Simulation summary

Task: estimate the HSE06 on r²SCAN geometries result for an O atom (bonded to 2 In, 1 Ga and 1 Zn; 2.95 Å from the defect) at an O vacancy holding two H (charge +2; as one H on metal and a hydroxyl; the missing O was bonded to 1 In, 1 Ga and 1 Zn; nearest metals Zn at 1.9 Å, Ga at 2.1 Å, In at 2.9 Å, Ga at 3.3 Å and Ga at 3.3 Å) in amorphous 1:2:1 indium-gallium-zinc oxide (remark: such values missed their lab check; a learned potential made the glass).
Answer: C_Q(¹⁷O) 4.59 MHz

Task: estimate the HSE06 on r²SCAN geometries result for an O atom (bonded to 1 In, 1 Ga and 1 Zn; 1.54 Å from the defect) at interstitial H (charge -1; as a hydroxyl; nearest metals Zn at 2.3 Å, Zn at 2.4 Å, In at 2.6 Å, Ga at 2.6 Å and Ga at 2.7 Å) in amorphous 2:3:1 indium-gallium-zinc oxide (remark: such values missed their lab check; a learned potential made the glass; metals trap two of the electrons, and in HSE06 such forms are almost never as stable as charge +1; includes a lasting rearrangement of the glass).
Answer: C_Q(¹⁷O) -3.79 MHz

Q: What does LAK on r²SCAN geometries give for an O atom (bonded to 2 In and 2 Zn; 2.60 Å from the defect) at interstitial H (charge -1; as H on metal; nearest metals In at 1.8 Å, In at 1.9 Å, Zn at 2.9 Å, Zn at 3.0 Å and Zn at 3.2 Å) in amorphous In-Zn oxide (In:Zn = 1:1) (remark: such values missed their lab check; a learned potential made the glass; usually not the lowest form at this charge)?
A: The C_Q(¹⁷O) is 1.39 MHz.

Task: estimate the HSE06 on r²SCAN geometries result for an O atom (bonded to 1 Ga and 2 Zn; to 1 Ga and 3 Zn without the defect; 3.22 Å from the defect) at an O vacancy holding two H (charge +2; as one H on metal and a hydroxyl; the missing O was bonded to 4 Zn; nearest metals Zn at 1.8 Å, Zn at 1.9 Å, Zn at 2.1 Å, Zn at 2.4 Å and Zn at 3.4 Å) in amorphous Ga-Zn oxide (Ga:Zn = 1:2) (remark: such values missed their lab check; a learned potential made the glass).
Answer: C_Q(¹⁷O) 4.85 MHz

Q: What does DFT (r2SCAN) give for an O atom (bonded to 4 In; to 3 In and 1 Ga without the defect; 2.64 Å from the defect) at an O vacancy (charge +2; the missing O was bonded to 4 In; nearest metals In at 2.2 Å, In at 2.3 Å, In at 2.3 Å, In at 2.5 Å and In at 3.6 Å) in In-Ga-O in the amorphous phase (In:Ga at. ratio 2:1) (remark: such values missed their lab check; a learned potential made the glass)?
A: The C_Q(¹⁷O) is 1.67 MHz and the EFG asymmetry parameter η is 0.69.

Q: What does DFT (r2SCAN) give for an O atom (bonded to 1 In and 3 Zn; 3.20 Å from the defect) at an O vacancy (charge 0; the missing O was bonded to 1 In and 2 Zn; nearest metals In at 1.3 Å, Zn at 1.7 Å, Zn at 2.7 Å, Zn at 2.8 Å and Zn at 3.2 Å) in amorphous 5:1:6 indium-gallium-zinc oxide (remark: such values missed their lab check; a learned potential made the glass; includes a lasting rearrangement of the glass)?
A: The C_Q(¹⁷O) is 2.26 MHz and the EFG asymmetry parameter η is 0.48.

Q: What does DFT (r2SCAN) give for an O atom (bonded to 2 In and 1 Ga; 3.39 Å from the defect) at an O vacancy (charge 0; the missing O was bonded to 1 In and 2 Ga; nearest metals Ga at 1.5 Å, In at 1.9 Å, Ga at 2.2 Å, Ga at 3.4 Å and Ga at 3.5 Å) in amorphous In-Ga-Zn oxide (In:Ga:Zn = 3:2:1) (remark: such values missed their lab check; a learned potential made the glass)?
A: The C_Q(¹⁷O) is 5.97 MHz and the EFG asymmetry parameter η is 0.05.

Q: What does DFT (r2SCAN) give for an O atom (bonded to 4 In; 3.88 Å from the defect) at an O vacancy (charge +2; the missing O was bonded to 2 In and 1 Ga; nearest metals Ga at 2.1 Å, In at 2.4 Å, In at 2.4 Å, Zn at 2.9 Å and In at 3.5 Å) in amorphous 10:1:1 indium-gallium-zinc oxide (remark: such values missed their lab check; a learned potential made the glass; the sign means little, as η is near 1)?
A: The C_Q(¹⁷O) is 2.61 MHz and the EFG asymmetry parameter η is 0.97.

Q: What does DFT (r2SCAN) give for an O atom (neighbours Ga at 1.96 Å (which has 5 O), Zn at 1.98 Å (4 O), Zn at 2.13 Å (5 O), In at 2.14 Å (6 O); 2.62 Å from the defect) at interstitial H (charge -1; as H on metal; nearest metals Ga at 1.6 Å, In at 2.6 Å, Ga at 2.7 Å, Zn at 2.7 Å and Ga at 2.8 Å) in amorphous 2:1:1 indium-gallium-zinc oxide (remark: such values missed their lab check; a learned potential made the glass; usually not the lowest form at this charge)?
A: The C_Q(¹⁷O) is 2.63 MHz and the EFG asymmetry parameter η is 0.54.

Task: estimate the LAK on r²SCAN geometries result for an O atom (bonded to 3 In and 1 Ga; 2.66 Å from the defect) at an O vacancy with one H 2.8 Å away (charge -1; as H on metal; the missing O was bonded to 3 In; the metals nearest to the vacant site are In at 1.6 Å, In at 1.8 Å, In at 2.3 Å, In at 3.2 Å and Ga at 3.6 Å) in amorphous 3:1:1 indium-gallium-zinc oxide (remark: such values missed their lab check; a learned potential made the glass; it may ionize in a larger cell; metals trap two of the electrons, and in HSE06 such forms are almost never as stable as charge +1).
Answer: C_Q(¹⁷O) 2.33 MHz

Task: estimate the LAK on r²SCAN geometries result for an O atom (bonded to 2 Ga and 1 Zn at 1.82 to 1.89 Å) in Ga-Zn-O in the amorphous phase (Ga:Zn at. ratio 5:1) (defect-free, melt-quenched sample 5) (remark: such values missed their lab check; a learned potential made the glass).
Answer: C_Q(¹⁷O) 4.73 MHz

Task: estimate the r²SCAN with semicore states result for an O atom (bonded to 1 Ga and 3 Zn at 1.88 to 2.13 Å) in Ga-Zn-O in the amorphous phase (Ga:Zn at. ratio 1:1) (defect-free, melt-quenched sample 3) (remark: such values missed their lab check; a learned potential made the glass).
Answer: C_Q(¹⁷O) -1.70 MHz

Task: estimate the HSE06 on r²SCAN geometries result for an O atom (bonded to 1 In and 2 Ga; 2.64 Å from the defect) at an O vacancy holding one H (charge -1; as H on metal; the missing O was bonded to 1 In, 1 Ga and 2 Zn; nearest metals Ga at 2.0 Å, Zn at 2.1 Å, Zn at 2.1 Å, In at 2.5 Å and Ga at 3.3 Å) in amorphous 3:1:2 indium-gallium-zinc oxide (remark: such values missed their lab check; a learned potential made the glass; it may ionize in a larger cell; metals trap two of the electrons, and in HSE06 such forms are almost never as stable as charge +1).
Answer: C_Q(¹⁷O) 4.74 MHz

Task: estimate the HSE06 on r²SCAN geometries result for an O atom (of a hydroxyl; neighbours Zn at 2.03 Å (which has 4 O), Ga at 2.09 Å (5 O), Zn at 2.09 Å (4 O); H at 0.973 Å; 0.97 Å from the defect) at interstitial H (charge +1; as a hydroxyl; nearest metals Ga at 2.3 Å, Zn at 2.5 Å, Zn at 2.5 Å, Ga at 2.9 Å and Ga at 3.1 Å) in Ga-Zn-O in the amorphous phase (Ga:Zn at. ratio 2:1) (remark: such values missed their lab check; a learned potential made the glass).
Answer: C_Q(¹⁷O) -5.15 MHz and EFG asymmetry parameter η 0.50

Q: What does HSE06 on r²SCAN geometries give for an O atom (bonded to 1 In and 2 Zn; 3.87 Å from the defect) at interstitial H (charge +1; as a hydroxyl; nearest metals Zn at 2.4 Å, Zn at 2.5 Å, In at 2.7 Å, In at 2.7 Å and Zn at 3.0 Å) in amorphous In-Zn oxide (In:Zn = 1:2) (remark: such values missed their lab check; a learned potential made the glass)?
A: The C_Q(¹⁷O) is 4.26 MHz.

Q: What does LAK on r²SCAN geometries give for an O atom (bonded to 3 Ga at 1.82 to 1.92 Å) (the higher in coupling of 2 such) in In-Ga-O in the amorphous phase (In:Ga at. ratio 1:5) (defect-free, melt-quenched sample 8) (remark: such values missed their lab check; a learned potential made the glass)?
A: The C_Q(¹⁷O) is 4.91 MHz.